[r²SCAN+rVV10] methyl-terminated amorphous SiO2 with residual OH (2.8 Si-CH3 and 1.4 OH per nm²), a model of SiOCH, bis(acetylacetonato)dicarbonylruthenium adsorbed, 1.45 nm² surface unit cell (remark: one patch of a glass that a learned potential made; the slab may have a lower form): shortest distance from the molecule's O to the surface's H = 1.87 Å, net Bader charge of the adsorbed molecule = 0.02 e
[r²SCAN+rVV10] amorphous Al2O3 with 7.2 OH/nm², H2O adsorbed on a full inhibitor layer of acetylacetone (enol) (bound by Hacac + OH* → C5H7O2* + H2O; 3.6 per nm²), 1.11 nm² surface unit cell (remark: one patch of a glass that a learned potential made; the slab has a lower form): shortest distance from the molecule's O to the surface's H = 1.71 Å, shortest distance from the molecule's H to the surface's O = 1.73 Å, net Bader charge of the adsorbed molecule = 0.00 e
[r²SCAN+rVV10] amorphous Si3N4 with 4.3 NH2 and 4.3 NH per nm², MoO2Cl2 adsorbed on a full inhibitor layer of 1,2,4-triazole (bound by triazole + NH2* → C2H2N3* + NH3; 3.4 per nm²), 1.16 nm² cell (remark: one patch of a glass that a learned potential made; the slab has a lower form): shortest distance from the molecule's O to the surface's H = 2.24 Å, shortest distance from the molecule's Mo to an inhibitor's N = 2.29 Å, height of the precursor's Mo above the undisturbed layer's top heavy atom = -0.2 Å, net Bader charge of the adsorbed molecule = -0.14 e